With HISS, we obtain for H_i near the SiO₂/Si₀.₅Ge₀.₅(001) interface, Si₀.₅Ge₀.₅ strained to Si (5.4 Å into the amorphous SiO2 from interface 1, bonded to 1 O at charge +1, bonded to 1 Si at charge -1) (remark: one site in one model; a metastable level in HSE06; its depth differs with its charge; the same calculation in HSE06 missed its lab check) a trap energy ET − EV for the 0/-1 transition, with respect to the Si₀.₅Ge₀.₅ valence band of 0.17 eV.